DFT results

Formula	Symmetry	System	Theory	Remark	net spin moment [μB per atom]	experiment
Mn2P2O7	P21/c	-	PBEsol	not the ground state	0.91	-
RuCoSi2	P21	-	PBEsol	-	0.18	-
PtNi3	C2/m	+0.5% uniaxial strain along [001]	PBE	-	0.60	unstrained Ni0.75Pt0.25 (alloy): saturation moment per atom = 0.44 μB
Co2 Cu1	P-3m1, No. 164	-1% (0001) biaxial strain	PBEsol	-	1.04	-
Ni1 O1	Fm-3m, No. 225	+0.8% (110) biaxial strain	PBEsol	not the ground state	0.81	-
Mn1 Pd3	Pm-3m, No. 221	-	RPBE	-	1.10	-
Sc2Cr2O7	I41/amd	-	PBE+U	-	0.00	-
Ca1 Cu3 O12 Pt4	Im-3, No. 204	cell parameters taken from CaCu3Mn4O12	WC	-	0.00	-
Co3 F8 Li4 O1	Cm, No. 8	-	r²SCAN+rVV10	-	0.56	-
O6 Sr2 Ti1 V1	P4/mmm, No. 123	applied [100]–[001] shear of +2.25%	r2SCAN	-	0.10	-
siderite (FeCO3)	R-3c	-	r2SCAN	-	0.80	-
C1 Cr3 Fe1 Y1	P6/mmm, No. 191	-	PBE	-	0.39	-
Pt1 Te4 Ti1	P2/m, No. 10	-	PBE+D3(BJ)	-	0.04	-
Al2 B2 Mn1 V1	Amm2, No. 38	-	LDA	-	0.14	-
Co1 Ru1	P3m1, No. 156	-1% (0001) biaxial strain	revPBE	-	0.55	-
Li1 Mn1 Mo2 O8	C2/c, No. 15	-	PBE+U	-	0.33	-
Pt4GeV	P-6m2	+1.2% biaxial strain in the (0001) plane	LAK	-	0.30	-
Co1 La2 O6 Ti1	Fm-3m, No. 225	external pressure of 16 GPa	PBEsol+U	-	0.30	-
LiVO2	P4/mmm	-	LDA+U	not the ground state	0.50	-
Ca1 Ni4 S8	R-3m, No. 166	-	LDA	not the ground state	0.00	-
CrFeSi	P21/m	-	PBE	-	0.00	-
Ni2 Pt1	P-3m1, No. 164	-	LDA	-	0.51	-
MoReSe4	P-6m2	-	MS2	-	0.07	-
Ir1 Si2 V1 Zr1	I-4m2, No. 119	-	PBE	-	0.44	-